Task: estimate the PBEsol+DMFT at 600 K with a fixed double counting result for BeMn2 (space group No. 140).
Answer: magnetic-ion contribution to the states at the poorer edge of the DMFT gap (0 if there is no gap or a wide band sets it) 0.00 %

Task: estimate the HSE06 result for B18Cl32Co3N18Ni4V9 (space group No. 156).
Answer: theoretical energy band gap 2.28 eV